Simulation summary

| formula | space group | case | method | remark | result |
|---|---|---|---|---|---|
| Sr3In2P4 | Pnnm | - | ensemble Monte Carlo (on r2SCAN's valleys corrected by HSE06) | still rising where the simulation ends | electron peak velocity v_peak at 600 K 0.91 10⁷ cm/s |
| chalcopyrite MgSnAs2 | - | bands: hse06, direction: fastest, kelvin: 600, field: 100, length: 50, height: 0.78 | ensemble Monte Carlo (on r2SCAN's valleys corrected by HSE06, with an input set by hand) | with an input chosen by hand | electron peak velocity v_peak at 600 K 1.273 10⁷ cm/s; electric field to reach 90% of the maximum electron drift velocity at 600 K 9.3 kV/cm; field of maximum electron drift velocity E_peak (T = 600 K) 13 kV/cm; relative decrease in electron velocity between the peak-velocity field and twice that field at 600 K 31 %; electron drift velocity at 100 kV/cm and 600 K 0.39 10⁷ cm/s; average electron energy at 100 kV/cm and 600 K 0.818 eV |
| orthorhombic CuMg2InS4 | Pmn21 | bands: hse06, direction: fastest, kelvin: 600, field: 100, length: 50 | ensemble Monte Carlo (on r2SCAN's valleys corrected by HSE06) | - | electron peak velocity v_peak at 600 K 1.145 10⁷ cm/s; electric field to reach 90% of the maximum electron drift velocity at 600 K 80 kV/cm; field of maximum electron drift velocity E_peak (T = 600 K) 110 kV/cm; relative decrease in electron velocity between the peak-velocity field and twice that field at 600 K 28 %; electron drift velocity at 100 kV/cm and 600 K 1.13 10⁷ cm/s; average electron energy at 100 kV/cm and 600 K 0.239 eV |